Simulation summary

Crystal  Space group  System  Theory  Result
Cd₂Hg₃Zn₂Te₇  Cm  Bi_Te (site 3 of 7), 1/21 substitution  DFT-r2SCAN  lattice constant a 7.864 Å; cell parameter along the b axis 4.539 Å; c-axis lattice parameter 26.33 Å; ⟨d⟩ from the doped site to its 4 NNs 2.735 Å; relative change in mean atomic volume 0.081 %
FePtPdNi  I4̄m2  -  DFT-r2SCAN  DOS near EF (about ±0.4 eV) 0.751 states/eV per atom; spin polarization near the Fermi level -62.91 %; maximum local spin moment 3.422 Bohr magnetons